Computed values

trigonal RhAl2Ni (#156) by PET-OMat-S (machine-learned potential) -> bulk modulus 141 GPa